Computed values

B2GP-PLYP-D3(BJ)//ωB97X-D3(BJ) gives electron-impact dissociative attachment of HfFCl gas forming HfF and Cl⁻ (remark: not checked against measurements) a thermochemical threshold energy at 0 K of 1.55 eV. a mean-field microkinetic model on optB88-vdW//rev-vdW-DF2 (worse than guessing on published processes) predicts that an AB-type thermal ALD process for CoSi2 on Si-terminated CoSi2(111) (A = Co(tmeda)Cl2, B = SiH3CH3) (doses: 10 Pa for 2 s then 100 Pa for 10 s, with 5 s purges, tmeda: tetramethylethylenediamine) (remark: this model missed its lab check; growth from the precursor alone may be false; the precursor already loosens a ligand as it lands; the model has no sink for the precursor's carbon, so any that stays limits growth; some by-products' volatility is assumed; saturation is unsure, as dense layers rebuild the surface; self-limited growth, off the film's composition) has a net Co growth per cycle (200 °C) of 0.16 atoms/nm² and a net Si growth per cycle (200 °C) of 0.16 atoms/nm². B2GP-PLYP-D3(BJ)//ωB97X-D3(BJ) predicts that dissociative electron attachment to gas-phase TiF2Cl yielding TiF2⁻ + Cl (remark: not checked against measurements) has a thermochemical threshold energy at 0 K of 3.78 eV. HSE06 on r2SCAN geometries predicts that an O atom (bonded to 3 In; 3.52 Å from the defect) at an O vacancy (charge 0; the missing O was bonded to 3 In; nearest metals In at 1.5 Å, In at 1.9 Å, In at 2.9 Å, In at 3.5 Å and In at 3.7 Å) in amorphous indium gallium zinc oxide with an atomic ratio of In:Ga:Zn = 4:1:1 (remark: such values missed their lab check; a learned potential made the glass; the structure isn't a minimum in HSE06) has a quadrupole coupling C_Q of ¹⁷O of 5.85 MHz. rev-vdW-DF2//r2SCAN+rVV10 gives initially unpassivated, dimerized germanium (100) in the buckled p(2×2) structure, after adsorbing 12.5 chlorine atoms per nm² (1.28 nm² cell) (remark: a rebuilt layer, which a real surface needn't reach; r2SCAN+rVV10 missed its lab check on level shifts) a shift of the vacuum level from the unmodified surface (against the potential deep in the slab) of 1.58 eV. r²SCAN gives an O interstitial in wurtzite GaN (charge -2) a Bader charge of Ga (mean over 3 atoms 1.9 Å from the defect's centre) of 1.70 e, a Bader charge of N (mean over 3 atoms 2.4 Å from the defect's centre) of -1.59 e, a Bader charge of Ga (mean over 3 atoms 2.5 Å from the defect's centre) of 1.63 e, a Bader charge of N (mean over 3 atoms 2.5 Å from the defect's centre) of -1.62 e and a Bader charge of Ga (mean over 3 atoms 3.8 Å from the defect's centre) of 1.61 e. transition-state theory on optB88-vdW//r2SCAN+rVV10 gives the reaction Hf(NMe2)4 → Hf(NMe2)3* + NMe2* (Hf(NMe2)4 = tetrakis(dimethylamido)hafnium) at a full inhibitor layer of pyridine (bound by pyridine → C5H4N* + H*; 3.8 per nm²), less one molecule per cell, on clean C54-TiSi2(001) surface (1.57 nm² cell, gas at 10 Pa) (remark: not checked against measurements; an unconfirmed saddle; the inhibitors move aside, over an unknown barrier; the slab has a lower form; with estimated vibrations) a log10 of the rate constant of the reaction from the adsorbed state in s⁻¹ (250 °C) of -21.4. HSE06+rVV10 on r2SCAN+rVV10 geometries gives one Ga atom on a perfect, vacancy-free 1H-WSe2 ML sheet (freestanding) (remark: not checked against measurements) a barrier to pass through the sheet from where it lands of 3.42 eV. binary-encounter-Bethe (BEB) theory on Hartree-Fock orbitals with an ωB97M-V threshold predicts that gaseous ZnH(SH) (name: hydrido(sulfanyl)zinc) (remark: not checked against measurements) has a total electron-impact ionization cross section at 70 eV of 7.33 Å², a total electron-impact ionization cross section at 100 eV of 7.00 Å², a total electron-impact ionization cross section at 200 eV of 5.58 Å², a total electron-impact ionization cross section at 500 eV of 3.45 Å² and a total electron-impact ionization cross section at 1000 eV of 2.18 Å². ωB97X-D3(BJ) gives gaseous TaF(NH2) (name: amidofluorotantalum) (remark: a ground state's spin is unsure) a Ta-F distance of 1.876 Å, a Ta-N distance of 1.948 Å and a F-Ta-N angle of 144 degrees. LC-ωPBE-D3(BJ)/SMD//B3LYP-D4 gives Si–Ge bond cleavage in SiH2F-GeH3 (a cluster model of SiGe) by F⁻ in aqueous solution (3 further explicit waters, etchant at 1 mol/L, associative path) (remark: this method missed its lab check; the change with temperature is unreliable; ωB97M-V's barriers for Ge and SiGe are far above those from measured etch rates) a log10 of the Eyring rate per bond in s⁻¹ (80 °C, 1 mol/L of etchant) of 0.6. rev-vdW-DF2 gives the sublimation 1/2 Al2(C5H10N)2H4(s) → AlC5H12N(g) (C5H10N has SMILES C1CC[N-]CC1) (molecular crystal, space group P21/c, 2 formula units per primitive cell) (remark: this method missed its lab check on differences between like compounds) a change in zero-point energy on sublimation of -6.7 kJ/mol.